DFT results

We ran r²SCAN on Zr₂InMg [No. 123] and found that its resistivity from phonons at 300 K (in the basal plane) is 26.10 μΩ cm, its resistivity from phonons at 300 K (along c) is 71.79 μΩ cm, its electron-phonon coupling constant λ is 0.498 and its electrons' mean free path at 300 K is 4.670 nm.
We ran r²SCAN on Ba₄ZnAl [No. 123] and found that its resistivity from phonons at 300 K (in the basal plane) is 35.75 μΩ cm, its resistivity from phonons at 300 K (along c) is 104.7 μΩ cm, its electron-phonon coupling constant λ is 0.318 and its electrons' mean free path at 300 K is 6.316 nm.
When Ti₄C₂GeCd [No. 187] is calculated with r²SCAN, the resistivity from phonons at 300 K (in the basal plane) is 14.62 μΩ cm, the resistivity from phonons at 300 K (along c) is 66.23 μΩ cm, the electron-phonon coupling constant λ is 0.235 and the electrons' mean free path at 300 K is 9.077 nm.
When Pt₃Ag₅ [No. 166] is calculated with r²SCAN, the resistivity from phonons at 300 K (in the basal plane) is 5.475 μΩ cm, the resistivity from phonons at 300 K (along c) is 5.484 μΩ cm, the electron-phonon coupling constant λ is 0.164 and the electrons' mean free path at 300 K is 22.56 nm.
When NiAl₂ [No. 140] is calculated with r²SCAN, the resistivity from phonons at 300 K (in the basal plane) is 6.625 μΩ cm, the resistivity from phonons at 300 K (along c) is 13.35 μΩ cm, the electron-phonon coupling constant λ is 0.382 and the electrons' mean free path at 300 K is 13.05 nm.
We ran r²SCAN on dihafnium selenide (Hf₂Se) [No. 194] and found that its resistivity from phonons at 300 K (in the basal plane) is 49.65 μΩ cm, its resistivity from phonons at 300 K (along c) is 132.8 μΩ cm, its electron-phonon coupling constant λ is 0.256 and its electrons' mean free path at 300 K is 5.591 nm.
We ran r²SCAN on Sr₂MgAg [No. 160] and found that its resistivity from phonons at 300 K (in the basal plane) is 15.18 μΩ cm, its resistivity from phonons at 300 K (along c) is 18.86 μΩ cm, its electron-phonon coupling constant λ is 0.258 and its electrons' mean free path at 300 K is 11.23 nm.
When NbAuAl [No. 107] is calculated with r²SCAN, the resistivity from phonons at 300 K (in the basal plane) is 30.88 μΩ cm, the resistivity from phonons at 300 K (along c) is 77.81 μΩ cm, the electron-phonon coupling constant λ is 0.709 and the electrons' mean free path at 300 K is 4.682 nm.
We ran r²SCAN on Ir2NiSi6 [P-3m1] (on the lattice of Co2NiSi6) and found that its resistivity from phonons at 300 K (in the basal plane) is 12.00 μΩ cm, its resistivity from phonons at 300 K (along c) is 25.94 μΩ cm, its electron-phonon coupling constant λ is 0.466 and its electrons' mean free path at 300 K is 10.37 nm.
We ran r²SCAN on IrRu₂ [No. 139] and found that its resistivity from phonons at 300 K (in the basal plane) is 8.500 μΩ cm, its resistivity from phonons at 300 K (along c) is 9.739 μΩ cm, its electron-phonon coupling constant λ is 0.634 and its electrons' mean free path at 300 K is 5.720 nm.
When TaAl [No. 141] is calculated with PBEsol, the resistivity from phonons at 300 K (in the basal plane) is 31.67 μΩ cm, the resistivity from phonons at 300 K (along c) is 15.23 μΩ cm, the electron-phonon coupling constant λ is 0.495 and the electrons' mean free path at 300 K is 4.994 nm. In the lab, TaAl (phase not stated) shows a resistivity of 27 μΩ cm.
We ran PBEsol on PtAg3 [P4/mmm] and found that its resistivity from phonons at 300 K (in the basal plane) is 3.227 μΩ cm, its resistivity from phonons at 300 K (along c) is 3.831 μΩ cm, its electron-phonon coupling constant λ is 0.174 and its electrons' mean free path at 300 K is 30.17 nm.
When SrCu2Ge2 [I4/mmm] is calculated with PBEsol, the resistivity from phonons at 300 K (in the basal plane) is 13.71 μΩ cm, the resistivity from phonons at 300 K (along c) is 7.686 μΩ cm, the electron-phonon coupling constant λ is 0.322 and the electrons' mean free path at 300 K is 12.07 nm.
We ran PBEsol on SrMgZnAl2 [I-4m2] (on the lattice of SrMgZnGa2) and found that its resistivity from phonons at 300 K (in the basal plane) is 14.53 μΩ cm, its resistivity from phonons at 300 K (along c) is 10.57 μΩ cm, its electron-phonon coupling constant λ is 0.326 and its electrons' mean free path at 300 K is 10.91 nm.
We ran PBEsol on SrCdSi [No. 119] (at the lattice parameters of SrAgSi) and found that its resistivity from phonons at 300 K (in the basal plane) is 48.77 μΩ cm, its resistivity from phonons at 300 K (along c) is 94.47 μΩ cm, its electron-phonon coupling constant λ is 0.469 and its electrons' mean free path at 300 K is 4.238 nm.
We ran r²SCAN on CaAuSi₃ [No. 107] (at the lattice parameters of CaCuSi₃) and found that its resistivity from phonons at 300 K (in the basal plane) is 14.06 μΩ cm, its resistivity from phonons at 300 K (along c) is 46.61 μΩ cm, its electron-phonon coupling constant λ is 0.478 and its electrons' mean free path at 300 K is 9.424 nm.
We ran r²SCAN on Mo₂RuAl₃ [No. 194] (at the lattice parameters of Nb₂RuAl₃) and found that its resistivity from phonons at 300 K (in the basal plane) is 83.18 μΩ cm, its resistivity from phonons at 300 K (along c) is 66.13 μΩ cm, its electron-phonon coupling constant λ is 0.638 and its electrons' mean free path at 300 K is 2.288 nm.
When ZrWIr₆ [No. 123] (at the lattice parameters of TaWIr₆) is calculated with PBEsol, the resistivity from phonons at 300 K (in the basal plane) is 8.239 μΩ cm, the resistivity from phonons at 300 K (along c) is 8.118 μΩ cm, the electron-phonon coupling constant λ is 0.222 and the electrons' mean free path at 300 K is 17.94 nm.
We ran r²SCAN on Ta₃Nb₂Zn [No. 123] and found that its resistivity from phonons at 300 K (in the basal plane) is 21.30 μΩ cm, its resistivity from phonons at 300 K (along c) is 68.33 μΩ cm, its electron-phonon coupling constant λ is 0.746 and its electrons' mean free path at 300 K is 3.324 nm.
When WCu₄ [No. 139] is calculated with r²SCAN, the resistivity from phonons at 300 K (in the basal plane) is 6.411 μΩ cm, the resistivity from phonons at 300 K (along c) is 16.06 μΩ cm, the electron-phonon coupling constant λ is 0.269 and the electrons' mean free path at 300 K is 14.54 nm.
When Ti3N2 [R3m] (on the lattice of Hf3N2) is calculated with PBEsol (remark: doubtful), the resistivity from phonons at 300 K (in the basal plane) is 239.6 μΩ cm, the resistivity from phonons at 300 K (along c) is 288.9 μΩ cm, the electron-phonon coupling constant λ is 1.332 and the electrons' mean free path at 300 K is 0.957 nm.
When In₂GaTe₃ [No. 164] (biaxially strained by -1% in the (0001) plane) is calculated with r²SCAN, the resistivity from phonons at 300 K (in the basal plane) is 32.47 μΩ cm, the resistivity from phonons at 300 K (along c) is 30.63 μΩ cm, the electron-phonon coupling constant λ is 0.725 and the electrons' mean free path at 300 K is 5.076 nm.
We ran r²SCAN on Ti2NiGa [P4/mmm] and found that its resistivity from phonons at 300 K (in the basal plane) is 36.35 μΩ cm, its resistivity from phonons at 300 K (along c) is 27.01 μΩ cm, its electron-phonon coupling constant λ is 0.456 and its electrons' mean free path at 300 K is 3.994 nm.
When Mo₂GaC MAX phase is calculated with PBEsol, the resistivity from phonons at 300 K (in the basal plane) is 20.68 μΩ cm, the resistivity from phonons at 300 K (along c) is 57.32 μΩ cm, the electron-phonon coupling constant λ is 0.722 and the electrons' mean free path at 300 K is 3.756 nm.
We ran r²SCAN on InLaCuGa₂ [No. 119] and found that its resistivity from phonons at 300 K (in the basal plane) is 18.63 μΩ cm, its resistivity from phonons at 300 K (along c) is 27.18 μΩ cm, its electron-phonon coupling constant λ is 0.330 and its electrons' mean free path at 300 K is 10.98 nm.
When Pt₃Pd₂Cu [No. 164] is calculated with r²SCAN, the resistivity from phonons at 300 K (in the basal plane) is 9.538 μΩ cm, the resistivity from phonons at 300 K (along c) is 16.23 μΩ cm, the electron-phonon coupling constant λ is 0.380 and the electrons' mean free path at 300 K is 7.250 nm.
We ran PBEsol on TaVB₄ [No. 191] (superlattice, 2/2 stacking) and found that its resistivity from phonons at 300 K (in the basal plane) is 9.300 μΩ cm, its resistivity from phonons at 300 K (along c) is 12.58 μΩ cm, its electron-phonon coupling constant λ is 0.466 and its electrons' mean free path at 300 K is 7.678 nm.
When Ca₂AuCu [No. 123] is calculated with r²SCAN, the resistivity from phonons at 300 K (in the basal plane) is 12.61 μΩ cm, the resistivity from phonons at 300 K (along c) is 12.91 μΩ cm, the electron-phonon coupling constant λ is 0.432 and the electrons' mean free path at 300 K is 7.610 nm.
We ran r²SCAN on LaPtGe₂Si [No. 107] and found that its resistivity from phonons at 300 K (in the basal plane) is 15.93 μΩ cm, its resistivity from phonons at 300 K (along c) is 41.38 μΩ cm, its electron-phonon coupling constant λ is 0.396 and its electrons' mean free path at 300 K is 10.01 nm.
We ran r²SCAN on Ni₂In₂Ge [No. 164] and found that its resistivity from phonons at 300 K (in the basal plane) is 11.41 μΩ cm, its resistivity from phonons at 300 K (along c) is 33.33 μΩ cm, its electron-phonon coupling constant λ is 0.254 and its electrons' mean free path at 300 K is 11.72 nm.
We ran r²SCAN on AlB2-type yttrium diboride and found that its resistivity from phonons at 300 K (in the basal plane) is 14.05 μΩ cm, its resistivity from phonons at 300 K (along c) is 15.49 μΩ cm, its electron-phonon coupling constant λ is 0.411 and its electrons' mean free path at 300 K is 9.714 nm. Measurements on it find a resistivity of 39 μΩ cm (AlB2 type, single crystal, in the basal plane) and a resistivity of 39 μΩ cm (298 K).
We ran r²SCAN on ZrTiCu2Si4 [P4mm] and found that its resistivity from phonons at 300 K (in the basal plane) is 28.30 μΩ cm, its resistivity from phonons at 300 K (along c) is 41.61 μΩ cm, its electron-phonon coupling constant λ is 0.402 and its electrons' mean free path at 300 K is 5.887 nm.